DFT results

crystal & space group & theory & result \\
\hline
Y4ThN5 & R-3m, no. 166 & r2SCAN meta-GGA & compression modulus 168 GPa \\
Cu2HgGeSe2S2 & C2 & r2SCAN meta-GGA & mass per unit volume 6.02 g/cc; decomposition energy (negative if stable) 19 meV per atom; cohesive energy 3.22 eV atom⁻¹ \\